DFT results

We ran r2SCAN meta-GGA on orthorhombic CaCu4Al (space group Cmmm) and found that its density is 5.78 g/cm³, its energy above competing phases is 0 meV/atom, its cohesive energy is 3.75 eV/atom and its states at Fermi level is 0.46 per eV per atom.

We ran r²SCAN+rVV10 on tetragonal LiTlS (space group P4/nmm) and found that its density is 6.30 g/cm³, its energy above competing phases is 34 meV/atom and its cohesive energy is 3.28 eV/atom.

In the lab, AgGaSiSe4 (orthorhombic) shows a density of 5.003 g/cm³ (180 K, calculated from X-ray cell). We ran r2SCAN meta-GGA on AgGaSiSe4 (space group I-4) and found that its density is 4.85 g/cm³, its energy above competing phases is 2 meV/atom and its cohesive energy is 3.46 eV/atom.

We ran r2SCAN meta-GGA on KNa2Cu3Sb2 (space group R-3m) and found that its density is 4.50 g/cm³, its energy above competing phases is 41 meV/atom and its cohesive energy is 2.78 eV/atom.